First-principles data

[transition-state theory on r2SCAN+rVV10 with PBEsol's prefactor] a single Ir adatom on Pd(111) (remark: this method missed its lab check on barriers; the slab's magnetism may be an artefact; only a scale, as the barrier is under 3 kT): surface-diffusion hop rate per path, lowest-barrier direction, 250 °C = 1.5e+11 s⁻¹, surface-diffusion hop rate per path, lowest-barrier direction, 400 °C = 2.8e+11 s⁻¹
[transition-state theory on rev-vdW-DF2] a single Ag adatom on graphene under 3% of biaxial tension (remark: the same calculation in r2SCAN+rVV10 missed its lab check on barriers; the prefactor is assumed, and may be tenfold off; only a scale, as the barrier is under 3 kT): surface-diffusion hop rate per path, lowest-barrier direction, 25 °C = 5.7e+12 s⁻¹, surface-diffusion hop rate per path, lowest-barrier direction, 100 °C = 7.3e+12 s⁻¹, surface-diffusion hop rate per path, lowest-barrier direction, 250 °C = 1e+13 s⁻¹, surface-diffusion hop rate per path, lowest-barrier direction, 400 °C = 1.4e+13 s⁻¹
[transition-state theory on PBEsol with r2SCAN+rVV10's prefactor] single Ag atom adsorbed on Mo(110) at a biaxial strain of −3% (remark: not checked against measurements): surface-diffusion hop rate per path, lowest-barrier direction, 25 °C = 7e+08 s⁻¹, surface-diffusion hop rate per path, lowest-barrier direction, 100 °C = 2.9e+09 s⁻¹, surface-diffusion hop rate per path, lowest-barrier direction, 250 °C = 1.4e+10 s⁻¹, surface-diffusion hop rate per path, lowest-barrier direction, 400 °C = 3.4e+10 s⁻¹
[transition-state theory on r2SCAN+rVV10] a single Ir adatom on Ir(111) with a quarter monolayer of C (remark: not checked against measurements; the search for paths was incomplete; a lower route may have been missed; the added element's arrangement is assumed): surface-diffusion hop rate per path, lowest-barrier direction, 25 °C = 8.3e-18 s⁻¹, surface-diffusion hop rate per path, lowest-barrier direction, 100 °C = 8e-12 s⁻¹, surface-diffusion hop rate per path, lowest-barrier direction, 250 °C = 5.3e-05 s⁻¹, surface-diffusion hop rate per path, lowest-barrier direction, 400 °C = 0.32 s⁻¹
[transition-state theory on r2SCAN+rVV10 with PBEsol's prefactor] Mg/Ru(10-10) (single adatom) (remark: this method missed its lab check on barriers; the slab's magnetism may be an artefact; only a scale, as the barrier is under 3 kT): surface-diffusion hop rate per path, lowest-barrier direction, 400 °C = 3.8e+11 s⁻¹
[transition-state theory on RPBE with r2SCAN+rVV10's prefactor] isolated Sn adatom on the bare TiC(100) surface (remark: the same calculation in r2SCAN+rVV10 missed its lab check on barriers): surface-diffusion hop rate per path, lowest-barrier direction, 25 °C = 7.7e+10 s⁻¹
[transition-state theory on PBEsol with r2SCAN+rVV10's prefactor] isolated Cu atom adsorbed on the basal plane of single-layer 1T-PtS2 (remark: the same calculation in r2SCAN+rVV10 missed its lab check on barriers): surface-diffusion hop rate per path, lowest-barrier direction, 25 °C = 2.9e+08 s⁻¹, surface-diffusion hop rate per path, lowest-barrier direction, 100 °C = 1.7e+09 s⁻¹, surface-diffusion hop rate per path, lowest-barrier direction, 250 °C = 1.3e+10 s⁻¹, surface-diffusion hop rate per path, lowest-barrier direction, 400 °C = 4.1e+10 s⁻¹
[transition-state theory on rev-vdW-DF2] single Pb adatom on bare Ti-terminated TiN(111) (remark: the same calculation in r2SCAN+rVV10 missed its lab check on barriers; the search for paths was incomplete; a saddle lies slightly off the traced path; the program warned about an electronic state; only a scale, as the barrier is under 3 kT): surface-diffusion hop rate per path, lowest-barrier direction, 100 °C = 8.3e+10 s⁻¹, surface-diffusion hop rate per path, lowest-barrier direction, 250 °C = 1.7e+11 s⁻¹, surface-diffusion hop rate per path, lowest-barrier direction, 400 °C = 2.5e+11 s⁻¹
[transition-state theory on PBEsol] a single W adatom on Cu(100) with Pt in a quarter of its top layer (remark: not checked against measurements; a lower site may have been missed; the adatom is metastable, as it's lower once it enters or rearranges the surface; functionals disagree on its spin; the added element's arrangement is assumed; the prefactor is assumed, and may be tenfold off): surface-diffusion hop rate per path, lowest-barrier direction, 25 °C = 0.00035 s⁻¹, surface-diffusion hop rate per path, lowest-barrier direction, 100 °C = 0.82 s⁻¹, surface-diffusion hop rate per path, lowest-barrier direction, 250 °C = 6000 s⁻¹, surface-diffusion hop rate per path, lowest-barrier direction, 400 °C = 900000 s⁻¹
[transition-state theory on r2SCAN+rVV10 with PBEsol's prefactor] a single Sn adatom on Hf(0001) (remark: this method missed its lab check on barriers; the slab's magnetism may be an artefact): surface-diffusion hop rate per path, lowest-barrier direction, 25 °C = 1e+09 s⁻¹, surface-diffusion hop rate per path, lowest-barrier direction, 100 °C = 4.6e+09 s⁻¹, surface-diffusion hop rate per path, lowest-barrier direction, 250 °C = 2.5e+10 s⁻¹, surface-diffusion hop rate per path, lowest-barrier direction, 400 °C = 6.4e+10 s⁻¹
[transition-state theory on r2SCAN+rVV10 with PBEsol's prefactor] isolated Au adatom on Rh(111) under 1.5% biaxial tensile strain (remark: not checked against measurements; the slab's magnetism may be an artefact; only a scale, as the barrier is under 3 kT): surface-diffusion hop rate per path, lowest-barrier direction, 250 °C = 5.9e+10 s⁻¹, surface-diffusion hop rate per path, lowest-barrier direction, 400 °C = 1.1e+11 s⁻¹
[transition-state theory on r2SCAN+rVV10] single antimony adatom on the bare NiSi(010) surface indexed in the Pnma setting with b as the smallest lattice parameter (remark: this method missed its lab check on barriers; probably depends on the cell's size; the thin slab distorts; the surface is metastable, as it has a lower form): surface-diffusion hop rate per path, lowest-barrier direction, 25 °C = 2800 s⁻¹, surface-diffusion hop rate per path, lowest-barrier direction, 100 °C = 180000 s⁻¹, surface-diffusion hop rate per path, lowest-barrier direction, 250 °C = 2e+07 s⁻¹, surface-diffusion hop rate per path, lowest-barrier direction, 400 °C = 2.7e+08 s⁻¹
[transition-state theory on HSE06//r2SCAN+rVV10 with r2SCAN+rVV10's prefactor] a single Pt adatom on bare wurtzite ZnO(10-10) (remark: the same calculation in r2SCAN+rVV10 missed its lab check on barriers; the adatom is metastable, as it's lower once it enters or rearranges the surface): surface-diffusion hop rate per path, lowest-barrier direction, 25 °C = 0.072 s⁻¹, surface-diffusion hop rate per path, lowest-barrier direction, 100 °C = 31 s⁻¹, surface-diffusion hop rate per path, lowest-barrier direction, 250 °C = 31000 s⁻¹, surface-diffusion hop rate per path, lowest-barrier direction, 400 °C = 1.4e+06 s⁻¹
[transition-state theory on PBEsol with r2SCAN+rVV10's prefactor] isolated Mg atom adsorbed on the basal plane of single-layer 1T-PtSe2 (remark: the same calculation in r2SCAN+rVV10 missed its lab check on barriers): surface-diffusion hop rate per path, lowest-barrier direction, 25 °C = 2.5e+08 s⁻¹, surface-diffusion hop rate per path, lowest-barrier direction, 100 °C = 1.9e+09 s⁻¹, surface-diffusion hop rate per path, lowest-barrier direction, 250 °C = 2e+10 s⁻¹, surface-diffusion hop rate per path, lowest-barrier direction, 400 °C = 7.3e+10 s⁻¹
[transition-state theory on HSE06//r2SCAN+rVV10 with r2SCAN+rVV10's prefactor] isolated Sn adatom on the bare AlN(10-10) surface (remark: the same calculation in r2SCAN+rVV10 missed its lab check on barriers; assumes that the spin changes freely along the path): surface-diffusion hop rate per path, lowest-barrier direction, 25 °C = 7.1e+07 s⁻¹, surface-diffusion hop rate per path, lowest-barrier direction, 100 °C = 6.1e+08 s⁻¹, surface-diffusion hop rate per path, lowest-barrier direction, 250 °C = 7.2e+09 s⁻¹, surface-diffusion hop rate per path, lowest-barrier direction, 400 °C = 2.8e+10 s⁻¹
[transition-state theory on PBEsol with r2SCAN+rVV10's prefactor] S/Pt(100) (single adatom) (remark: the same calculation in r2SCAN+rVV10 missed its lab check on barriers): surface-diffusion hop rate per path, lowest-barrier direction, 25 °C = 1.9e-05 s⁻¹, surface-diffusion hop rate per path, lowest-barrier direction, 100 °C = 0.058 s⁻¹, surface-diffusion hop rate per path, lowest-barrier direction, 250 °C = 540 s⁻¹, surface-diffusion hop rate per path, lowest-barrier direction, 400 °C = 85000 s⁻¹
[transition-state theory on rev-vdW-DF2] isolated Ge adatom on clean β-Mo2N(001) (remark: the same calculation in r2SCAN+rVV10 missed its lab check on barriers): surface-diffusion hop rate per path, lowest-barrier direction, 25 °C = 4.6e-09 s⁻¹, surface-diffusion hop rate per path, lowest-barrier direction, 100 °C = 7.6e-05 s⁻¹, surface-diffusion hop rate per path, lowest-barrier direction, 250 °C = 4.9 s⁻¹, surface-diffusion hop rate per path, lowest-barrier direction, 400 °C = 2300 s⁻¹
[transition-state theory on RPBE with r2SCAN+rVV10's prefactor] single Pd adatom on bare CoSi2(111), ending in a Si-Co-Si trilayer (remark: the same calculation in r2SCAN+rVV10 missed its lab check on barriers): surface-diffusion hop rate per path, lowest-barrier direction, 25 °C = 0.0040 s⁻¹, surface-diffusion hop rate per path, lowest-barrier direction, 100 °C = 4.4 s⁻¹, surface-diffusion hop rate per path, lowest-barrier direction, 250 °C = 13000 s⁻¹, surface-diffusion hop rate per path, lowest-barrier direction, 400 °C = 1.1e+06 s⁻¹
[transition-state theory on RPBE with PBEsol's prefactor] isolated Au adatom on Ti(0001) under 1.5% biaxial tensile strain (remark: not checked against measurements): surface-diffusion hop rate per path, lowest-barrier direction, 25 °C = 2.4e+10 s⁻¹, surface-diffusion hop rate per path, lowest-barrier direction, 100 °C = 5.6e+10 s⁻¹
[transition-state theory on r2SCAN+rVV10] isolated Al adatom on W(110) under 1.5% biaxial tensile strain (remark: not checked against measurements): surface-diffusion hop rate per path, lowest-barrier direction, 25 °C = 240 s⁻¹, surface-diffusion hop rate per path, lowest-barrier direction, 100 °C = 29000 s⁻¹, surface-diffusion hop rate per path, lowest-barrier direction, 250 °C = 6.5e+06 s⁻¹, surface-diffusion hop rate per path, lowest-barrier direction, 400 °C = 1.3e+08 s⁻¹
[transition-state theory on RPBE with r2SCAN+rVV10's prefactor] P/Au(100) (single adatom) (remark: the same calculation in r2SCAN+rVV10 missed its lab check on barriers): surface-diffusion hop rate per path, lowest-barrier direction, 25 °C = 0.0052 s⁻¹, surface-diffusion hop rate per path, lowest-barrier direction, 100 °C = 5.0 s⁻¹, surface-diffusion hop rate per path, lowest-barrier direction, 250 °C = 13000 s⁻¹, surface-diffusion hop rate per path, lowest-barrier direction, 400 °C = 970000 s⁻¹
[transition-state theory on r2SCAN+rVV10] isolated Pb atom adsorbed on the basal plane of single-layer 1T-ZrS2 (remark: this method missed its lab check on barriers; may depend on the cell and k-mesh): surface-diffusion hop rate per path, lowest-barrier direction, 25 °C = 240000 s⁻¹, surface-diffusion hop rate per path, lowest-barrier direction, 100 °C = 5.7e+06 s⁻¹, surface-diffusion hop rate per path, lowest-barrier direction, 250 °C = 2.1e+08 s⁻¹, surface-diffusion hop rate per path, lowest-barrier direction, 400 °C = 1.6e+09 s⁻¹
[transition-state theory on r2SCAN+rVV10] one adsorbed tin atom on a dimerized Si(100)-(2×1) surface whose dimer atoms each carry a single hydrogen atom (remark: this method missed its lab check on barriers; the search for paths was incomplete; a lower route may have been missed; assumes that the spin changes freely along the path; the prefactor is assumed, and may be tenfold off): surface-diffusion hop rate per path, lowest-barrier direction, 25 °C = 1.2e-14 s⁻¹, surface-diffusion hop rate per path, lowest-barrier direction, 100 °C = 3.4e-09 s⁻¹, surface-diffusion hop rate per path, lowest-barrier direction, 250 °C = 0.0064 s⁻¹, surface-diffusion hop rate per path, lowest-barrier direction, 400 °C = 20 s⁻¹
[transition-state theory on r2SCAN+rVV10] a single Mg adatom on Re(0001) (remark: this method missed its lab check on barriers): surface-diffusion hop rate per path, lowest-barrier direction, 25 °C = 3.8e+10 s⁻¹, surface-diffusion hop rate per path, lowest-barrier direction, 100 °C = 9.1e+10 s⁻¹
[transition-state theory on RPBE with r2SCAN+rVV10's prefactor] a single F adatom on Al(110) (remark: the same calculation in r2SCAN+rVV10 missed its lab check on barriers): surface-diffusion hop rate per path, lowest-barrier direction, 25 °C = 4.9e+07 s⁻¹, surface-diffusion hop rate per path, lowest-barrier direction, 100 °C = 4.3e+08 s⁻¹, surface-diffusion hop rate per path, lowest-barrier direction, 250 °C = 5.2e+09 s⁻¹, surface-diffusion hop rate per path, lowest-barrier direction, 400 °C = 2.1e+10 s⁻¹
[transition-state theory on PBEsol with r2SCAN+rVV10's prefactor] a single Ti adatom on Nb(110) (remark: the same calculation in r2SCAN+rVV10 missed its lab check on barriers; functionals disagree on its spin): surface-diffusion hop rate per path, lowest-barrier direction, 25 °C = 1.1e+09 s⁻¹, surface-diffusion hop rate per path, lowest-barrier direction, 100 °C = 4.7e+09 s⁻¹, surface-diffusion hop rate per path, lowest-barrier direction, 250 °C = 2.6e+10 s⁻¹, surface-diffusion hop rate per path, lowest-barrier direction, 400 °C = 6.9e+10 s⁻¹
[transition-state theory on rev-vdW-DF2 with r2SCAN+rVV10's prefactor] a single Pd adatom on bare anatase TiO2(101) (remark: the same calculation in r2SCAN+rVV10 missed its lab check on barriers): surface-diffusion hop rate per path, lowest-barrier direction, 25 °C = 3.1e+06 s⁻¹, surface-diffusion hop rate per path, lowest-barrier direction, 100 °C = 6e+07 s⁻¹, surface-diffusion hop rate per path, lowest-barrier direction, 250 °C = 1.8e+09 s⁻¹, surface-diffusion hop rate per path, lowest-barrier direction, 400 °C = 1.2e+10 s⁻¹